Calculated properties

Ag2TlBiCl6 (R3)
functional: SG4
remark: doubtful: it includes the strain energy of another functional's geometry
ΔH$_f$: -0.70 eV atom⁻¹